Calculations on interstitial H paired with Mo substituting for Cu in Cu (copper) (Fm-3m, no. 225) (108-site cell, d_pair = 1.80 Å, 3 host neighbors in common, CN(H–Cu) = 3) with r2SCAN yield a change in relaxation volume upon pair formation of 1.5 Å^3, a maximum host-atom displacement of 0.16 Å, a Mo Bader charge of 0.62 e, a closest Mo-Cu contact of 2.56 Å, a distance of the molybdenum atom from its nominal lattice position of 0.05 Å and a H Bader charge of -0.33 e.